According to HSE06 hybrid DFT, AgCl6Ta (R-3) has a theoretical smallest valence-to-conduction band gap at the same k-point of 3.348 eV.
According to HSE06 hybrid DFT, Ca2SSe2Sr (Immm) (ε_biax = -3.6% in the (001) plane) has a theoretical smallest valence-to-conduction band gap at the same k-point of 3.358 eV, an E_strained − E_unstrained of 24.61 meV atom⁻¹ and a direction-averaged in-plane stress σ_ip (positive for tension) of -4.334 GPa.
At the vdW-DF-C09 level, B4N3P (Cm) (ε_biax = -1% in the (001) plane) shows a theoretical smallest valence-to-conduction band gap at the same k-point of 0.956 eV.
At the TASK level, 2H-cuprous aluminate (ε_biax = -2% in the (11-20) plane) shows a theoretical smallest valence-to-conduction band gap at the same k-point of 3.158 eV.
According to DFT-LDA, Sb2Te5 (Fdd2) (at the lattice parameters of As2Te5) (remark: doubtful: the gap is so narrow that the bands may be crossed or inverted) has a theoretical smallest valence-to-conduction band gap at the same k-point of 0.469 eV.
According to r2SCANh, CsInBr3 (Imm2) (-3% biaxial strain in the (001) plane) has a theoretical smallest valence-to-conduction band gap at the same k-point of 3.656 eV.
At the rMS-RPBEl level, BrHORb2 (P21/m) (under uniaxial strain of -1% in the [001] direction) shows a theoretical smallest valence-to-conduction band gap at the same k-point of 4.005 eV.
At the rSCAN level, AsBiCaMg2 (P3m1) shows a theoretical smallest valence-to-conduction band gap at the same k-point of 1.097 eV.
At the TASK level, KCl2F (P4/mmm) shows a theoretical smallest valence-to-conduction band gap at the same k-point of 3.081 eV.
At the DFT-LDA level, BaPbTe2 (R-3m) (at the lattice parameters of BaCaTe2) shows a theoretical smallest valence-to-conduction band gap at the same k-point of 1.490 eV.
According to HSEsol, ScSnSbTe4 (R3m) (-1% uniaxial strain along [0001]) has a theoretical smallest valence-to-conduction band gap at the same k-point of 0.655 eV.
According to DD-RSH-CAM, ordered In0.5Al0.5P0.25As0.75 (P3m1) (ε_biax = +1.2% in the (10-10) plane) has a theoretical smallest valence-to-conduction band gap at the same k-point of 1.390 eV.